Crystal	Space group	System	lab value	Method	Remark	Result
In4P3Sb	R3m	-	-	PET-OMat-S (machine-learned potential)	-	VRH shear modulus G 18.94 GPa; Hill Young's modulus EH 50.41 GPa; elastic stiffness coefficient c11 83.91 GPa; elastic stiffness coefficient c12 32.49 GPa; elastic stiffness coefficient c13 29.43 GPa; elastic stiffness coefficient c33 96.19 GPa
monoclinic La3SbBiAs	C2/c, No. 15	at 2 GPa	-	DFT-r2SCAN	-	theoretical band-gap energy 0.00 eV
Nb4Co4Ga2BiSb	I-4	-	-	mBEEF	-	E_f -0.37 eV/atom
monoclinic silica (SiO2)	P2_1/c, No. 14	(001)-plane biaxial strain: -2.4%	unstrained SiO2 (amorphous): electronic permittivity 2.13; unstrained SiO2 (quartz, P3121): refractive index 1.544 (optical frequencies)	DFT-PBEsol	-	min. optical phonon freq. at Γ (imag. as negative) 25.38 cm⁻¹; mean high-frequency relative permittivity 2.317; zero-frequency electronic refractive index (directional average) 1.522
tetragonal ZrNbRe2	P4/mmm, No. 123	+1.12% [100]/[001] shear strain	-	TPSS	-	theoretical band-gap energy 0.00 eV
orthorhombic TaRuNiCu	Pmmm, No. 47	-	-	LAK	doubtful: it includes the strain energy of another functional's geometry	E_f -0.16 eV/atom
cubic cadmium oxide (CdO)	Fm-3m, No. 225	-0.8% [001] uniaxial strain	-	PET-OMat-S (machine-learned potential)	-	strain energy 0.321 meV/atom; tension-positive uniaxial stress -0.914 GPa
hexagonal SrAlSn	P-6m2, No. 187	-	-	SCAN	-	cell volume per atom 29.1 Å³ per atom